According to DFT-r2SCAN, Sr2Pd4GeBi3 [P-4m2] has an average Sr Bader charge of 1.44 e, an average Pd Bader charge of -0.66 e, an average Ge Bader charge of -0.12 e and an average Bi Bader charge of -0.04 e.